- a-InGaZnO4 (cooling rate 270 K/ps), O atom (bonded to 2 In and 1 Ga; 3.80 Å from the defect) at interstitial H (charge -1; as a hydroxyl; nearest metals Ga at 2.4 Å, In at 2.6 Å, In at 2.6 Å, Zn at 3.0 Å and Ga at 3.2 Å): LAK on r2SCAN geometries (remark: such values missed their lab check; a learned potential made the glass; it may ionize in a larger cell; metals trap two of the electrons, and in HSE06 such forms are almost never as stable as charge +1; includes a lasting rearrangement of the glass) ¹⁷O C_Q 4.18 MHz
- amorphous InGaZnO_x (In/Ga/Zn molar ratio 3/2/1), O atom (bonded to 3 In and 1 Zn; 3.61 Å from the defect) at interstitial H (charge -1; as a hydroxyl; nearest metals In at 2.6 Å, In at 2.7 Å, In at 2.9 Å, In at 2.9 Å and Ga at 3.2 Å): LAK on r2SCAN geometries (remark: such values missed their lab check; a learned potential made the glass; it may ionize in a larger cell; metals trap two of the electrons, and in HSE06 such forms are almost never as stable as charge +1) ¹⁷O C_Q 3.45 MHz